Computed values

## Mg1 O3 Zn2 (P3m1, No. 156)
DFT (r2SCAN) results
a: 3.253 Å
lattice constant c: 15.52 Å
density: 4.742 g/cc
average nearest-neighbor distance: 1.972 Å

## Ge2 O6 Ti1 Zr1 (P4/mmm, No. 123)
SevenNet-l3i5 (machine-learned potential) results
formation enthalpy: -1.9 eV per atom